Calculated properties

B3LYP run on CuAlSiSe4 in I-4, +3% biaxial strain in the (001) plane, other dimensions held finished: calculated band gap = 2.89 eV
HSE06 run on Sb₂Se₂Te in R3m, #160, -2% biaxial strain parallel to (0001) finished: calculated band gap = 0.39 eV
HSEsol run on AlIn₂N₃ in Immm, #71 finished: calculated band gap = 1.99 eV
LDA (VWN) run on HfPbS₃ in Pnma, #62, -1.5% strain applied along the [010] axis finished: calculated band gap = 1.33 eV
optB86b-vdW run on GaInSeTe in P6̄m2, #187, +1.2% strain applied along the [112̄0] axis finished: calculated band gap = 0.00 eV
HSE06@PBE run on ordered Na₀.₅Li₀.₅Cl in R3̄m, #166 finished: calculated band gap = 6.72 eV
PBEsol run on TiZrSiGe in Pm, #6, P = 12 GPa finished: calculated band gap = 0.00 eV
WC run on Ni₆FeMn in P4/mmm, #123, P = 10 GPa finished: calculated band gap = 0.00 eV
PBE run on ordered Hf₀.₅Ti₀.₅Si in P2₁/m, #11, -0.8% strain applied along the [100] axis finished: calculated band gap = 0.00 eV
rSCAN run on GaHgLa in P6̄m2, #187 finished: calculated band gap = 0.00 eV
r2SCAN+rVV10 run on orthorhombic InLiSe₂, under biaxial strain of -3% in the (010) plane, other dimensions fixed finished: calculated band gap = 2.28 eV [measured: unstrained InLiSe2 (Pna21): band gap 2.86 eV]
HSE06@PBE run on AuCsBr₃ in I4/mmm, #139, lattice parameters set to CsAuI₃ values finished: calculated band gap = 2.15 eV [measured: unstrained AuCsBr3 (distorted perovskite, I4/mmm): optical gap 1.6 eV (optical reflectivity)]